## YScAl4 in F-43m
r2SCAN meta-GGA results
calculated band gap: 0.00 eV

## trigonal cesium silver palladium chloride Cs3Ag2PdCl9 in P-3m1
HSE06 hybrid DFT results
calculated band gap: 0.00 eV

## tetragonal strontium indium germanide Sr5InGe2 in I4/mcm
r2SCAN meta-GGA results
calculated band gap: 0.00 eV

## monoclinic barium silver plutonium oxide Ba2AgPuO6 in C2/m
HSE06 hybrid DFT results
calculated band gap: 2.30 eV

## tetragonal cesium barium plutonium oxide Cs2BaPu2O7 in I4/mmm
HSE06 hybrid DFT results
calculated band gap: 2.75 eV

## trigonal calcium uranium tantalum oxide CaUTaO6 in P-31c
HSE06 hybrid DFT results
calculated band gap: 3.61 eV

## Tl2Co(H2P2O7)2·2H2O in P-1
HSE06 hybrid DFT results
calculated band gap: 5.05 eV

## triclinic Fe5O24P6Te in P1
r2SCAN+U results
calculated band gap: 0.19 eV

## rhombohedral zirconium cobalt germanide Zr2Co3Ge2 in R3m
r2SCAN meta-GGA results
calculated band gap: 0.00 eV

## orthorhombic Ce2Cl2FN in Ibam
HSE06 hybrid DFT results
calculated band gap: 3.12 eV

## CsCdHfF7 in Cmcm
HSE06 hybrid DFT results
calculated band gap: 7.39 eV

## monoclinic CdGe2Na2S6 in Cc
HSE06 hybrid DFT results
calculated band gap: 3.43 eV

## orthorhombic Ta-Au compound Ta5Au in Cmmm
r2SCAN meta-GGA results
calculated band gap: 0.00 eV

## monoclinic C4H7O3N in Pc
HSE06 hybrid DFT results
calculated band gap: 6.70 eV

## tetragonal cesium copper gold iodide Cs2CuAuI6 in I4/mmm
r2SCAN+rVV10 results
calculated band gap: 0.65 eV

## Na4Co7(PO4)6 in Cm
HSE06 hybrid DFT results
calculated band gap: 4.10 eV

## monoclinic Fe3(PO4)2·8H2O in C2/m
HSE06 hybrid DFT results
calculated band gap: 3.90 eV

## cubic Br6K2Se in Fm-3m
HSE06 hybrid DFT results
calculated band gap: 2.27 eV

## triclinic AsCsHgO4 in P-1
r2SCAN meta-GGA results
calculated band gap: 2.44 eV

## CrCu13Ge3S16 colusite
HSE06 hybrid DFT results
calculated band gap: 0.00 eV

## monoclinic GePtSiY2 in C2/m
HSE06 hybrid DFT results
calculated band gap: 0.00 eV

## TlH4Cl in C2/m
HSE06 hybrid DFT results
calculated band gap: 3.79 eV

## trigonal Mo2S2Se4Ti in P3m1
HSE06 hybrid DFT results
calculated band gap: 0.00 eV

## InAs3 in R-3m
HSE06 hybrid DFT results
calculated band gap: 0.00 eV